DFT results

According to PBEsol ΔSCF on r²SCAN+rVV10 geometries, a surface O atom (bonded to 2 Hf; accepting an H bond from N; 0.9 Å below the adsorbate-free surface's top heavy atom) beside reacted Hf(NMe2)4 (turned into C8H25HfN4 (with H from the slab, on N and O)) on aminated monoclinic HfO2(001) with 3.8 × 10¹⁴ cm⁻² bridging NH2 and 3.8 × 10¹⁴ cm⁻² bridging OH (coverage 0.95 per nm²) (remark: its lab check passed, but had no case like this; the surface is metastable, as it has a lower form; other products may be lower) has an O 1s core ionization energy (relative to the vacuum level of the surface with no adsorbate, calibrated using one experimental peak) of 534.01 eV and an O 1s binding energy shift relative to the substrate peak of -0.80 eV.
At the HSE06 ΔSCF on r²SCAN+rVV10 geometries level, a surface Si atom (bonded to F and 3 Si, and to N of the adsorbate; 1.3 Å below the adsorbate-free surface's top heavy atom) beside intact adsorbed pyridine on fluorine-terminated silicon (111) with one fluorine atom on each outermost silicon atom (coverage 0.87 per nm²) (remark: an idealized termination) shows a Si 2p3/2 core ionization energy (relative to the vacuum level of the surface with no adsorbate, calibrated using one experimental peak) of 107.53 eV and a Si 2p3/2 binding energy shift relative to the substrate peak of 1.35 eV.
At the r²SCAN level, SiC [P6_3mc, no. 186] (6H polytype, in shear on (0001) along [2-1-10], other stresses relaxed) shows a separation of the silicon–carbon neighbours most extended by the load when sheared to 0% strain of 1.884 Å, a separation of the silicon–carbon neighbours most extended by the load when sheared to 1.4% strain of 1.888 Å, a separation of the silicon–carbon neighbours most extended by the load when sheared to 3.5% strain of 1.895 Å, a separation of the silicon–carbon neighbours most extended by the load when sheared to 7% strain of 1.907 Å, a separation of the silicon–carbon neighbours most extended by the load when sheared to 10.5% strain of 1.920 Å and a separation of the silicon–carbon neighbours most extended by the load when sheared to 14% strain of 1.934 Å.
At the LAK on r²SCAN geometries level, a Ga atom (bonded to 5 O; 3.40 Å from the defect) at an O vacancy holding one H (charge +1; as H on metal; the missing O was bonded to 3 Ga; nearest metals Ga at 1.9 Å, Ga at 2.2 Å, Ga at 2.5 Å, Ga at 3.4 Å and Ga at 3.4 Å) in amorphous In-Ga oxide (In:Ga = 1:5) (remark: such values missed their lab check; a learned potential made the glass; includes a lasting rearrangement of the glass) shows a ⁷¹Ga quadrupolar coupling constant C_Q of 11.8 MHz.
According to PBEsol on HSE06 geometries, aluminum-site chromium in wurtzite AlN [P6_3mc, no. 186] (charge -2, spin 5/2, about C3v symmetry, nucleus: Al with 4 N at 1.81 to 1.92 Å, 3.09 Å from the atom with the most spin, mean of 6 alike) (remark: the isotropic part lacks core polarization) has an a_iso(²⁷Al) of 2.89 MHz and a ²⁷Al dipolar hyperfine coupling b (A∥ = a_iso + 2b) of 0.57 MHz.
According to r²SCAN, an O atom (bonded to 3 In and 1 Zn; 3.96 Å from the defect) at interstitial H (charge -1; as a hydroxyl; nearest metals Zn at 2.2 Å, In at 2.3 Å, In at 2.4 Å, In at 2.6 Å and Zn at 2.7 Å) in amorphous In-Zn oxide (In:Zn = 2:1) (remark: not checked against measurements; a learned potential made the glass; it may ionize in a larger cell; metals trap two of the electrons, and in HSE06 such forms are almost never as stable as charge +1; includes a lasting rearrangement of the glass; without the cell's charged background, about 0.2 eV higher per unit of positive charge; with the core hole its sign may differ) has a ΔEB(O 1s, initial state) with respect to the pristine-film O average of -0.08 eV and an O 1s binding energy shift without final-state effects, relative to the same atom in the absence of the defect of 0.12 eV.
At the PBEsol level, the band of the antisymmetric Ga-O stretch of OH bonded to Ga (one mode per cell) at the reacting site before the step Ga-O-H* + HfCl4 → Ga-O-HfCl3* + HCl (earlier: GaMe3 binds at O-H and loses Me as CH4, then H2O replaces the grafted group's Me with OH, releasing CH4 (twice)) on alpha-cristobalite SiO2 (101) surface carrying 4.9 × 10¹⁴ single silanols/cm² (1.6 nm² cell) (remark: not checked against measurements; another conformer than in r2SCAN+rVV10; less sure, as it couples to atoms that were held; rough, from few k-points) shows a sum of the two in-plane components of the infrared intensity per cell of 740 km/mol.
According to r²SCAN on r²SCAN+rVV10 geometries, the reaction Si-Si + H2 → Si-H + H-Si of one molecule with one Si-Si bond in silicon-rich amorphous SiN:H network in which H makes up 13% of the atoms (Si52N56H16 cell) (at one 2.37 Å bond picked as typical, with the attacked Si bonded to 1 H, 2 N and 1 Si, and the leaving Si to 2 N and 2 Si at angles of 105°, 115° and 124° to the bond) (remark: the same calculation in r2SCAN+rVV10 missed its lab check on reaction energies; the glass is a bond-switching model) has an energy of the product minus that of the free molecule plus the empty glass of -0.20 eV.
At the rev-vdW-DF2 level, solid Tl(C12H28NP2S2) (C12H28NP2S2 has SMILES CC(C)P(=S)(N=P([S-])(C(C)C)C(C)C)C(C)C) (molecular crystal, space group P-1, 2 formula units per primitive cell) shows a ρ_calc of 1.931 g/cm^3.
According to HSE06 ΔSCF on r²SCAN+rVV10 geometries, a C atom (in C2H6Al; bonded to 3 H and Al, and to Al of the surface) of reacted AlMe3 (split into C2H6Al (on Al and O) and CH3 (on Al)) on hydroxylated α-Al2O3(1-102), with 4.1 terminal OH and 4.1 bridging OH per nm² (coverage 0.82 per nm²) (remark: not checked against measurements; other products may be lower) has a ΔBE(C 1s) vs. C bonded to 3 H and Al in AlMe3(g) of -0.64 eV.
At the r²SCAN+rVV10 level, a single W adatom on Cu(100) with a quarter monolayer of O (remark: a lower site may have been missed; the added element's arrangement is assumed) shows an adatom–Cu bond length (shortest) at the lowest-barrier diffusion transition state of 2.40 Å, a height h at the TS of the most favorable hop, above the top atom of the clean surface of 0.94 Å, a Bader charge at the saddle point of the lowest-barrier hop of 0.47 e and a magnitude of the adatom's Hirshfeld spin moment at the transition state of the lowest-barrier hop of 3.74 μB.
According to PBEsol ΔSCF on r²SCAN+rVV10 geometries, a Br atom (bonded to 2 Ti of the surface) of adsorbed atomic Br on bare TiSi2 (001) substrate (C54 phase) (coverage 0.64 per nm²) (remark: not checked against measurements; the thin slab distorts; the surface is metastable, as it has a lower form; includes a rearrangement of the slab; a bond of the surface opens) has a ΔBE(Br 3d5/2) vs. Br bonded to H in HBr(g) (adsorbate-free surface work function Φ added) of -4.35 eV.
According to optB88-vdW//rev-vdW-DF2, the reaction (CH3)3CNH2* → (CH3)3CNH* + H* on Mo(110) precovered with 2.3 (EtCp) per nm² (1.75 nm² cell) (remark: the same calculation in rev-vdW-DF2 missed its lab check on clean surfaces' barriers; any barrier to entering the layer is left out) has a transition-state energy relative to the gas-phase reactant of -0.15 eV.
According to HSE06, nitrogen on the oxygen site with added hydrogen near the interface of a-Al2O3 on a-InGa3Zn2O8 (0.2 Å into the amorphous InGa3Zn2O8 from interface 1) (remark: one site in one model; includes a wider rearrangement of the stack; the passivant doesn't stay bonded at the defect; not checked against measurements) has an Eb(H) at constant q = +2 (vs. free H atom, Eb > 0 means bound) of 3.16 eV.
According to PBEsol, the band of the antisymmetric deformation of CH3 bonded to N (4 modes per cell) at the reacting site after the step SiMe3(NMe2) → SiMe3* + NMe2* on bare β-Si3N4(0001) (1.5 nm² cell) (remark: not checked against measurements; the product may have lower forms; rough, from few k-points) has a sum of the two in-plane components of the infrared intensity per cell of 87 km/mol.
At the HSE06 level, a defect pair of indium-site molybdenum and a native oxygen interstitial in bixbyite In2O3 (in its lowest form at each charge) (remark: not checked against measurements) shows a biaxial strain coefficient of the defect formation energy ((001) plane, tensile positive), lowest value over all orientations, charge state +3, Fermi energy at the valence-band edge of -103 meV/%, an upper bound over defect orientations of the formation energy change per unit tensile biaxial strain in the (001) plane, charge +3, Fermi level at VBM of -40 meV/%, a rate of change of the formation energy with uniaxial-stress tensile strain along [110], q = +3, Fermi energy at the valence band edge, lowest value over orientations of -63 meV/% and a formation energy change per unit tensile strain under [110] uniaxial stress, highest value over orientations, q = +3, EF at the valence band maximum of -1 meV/%.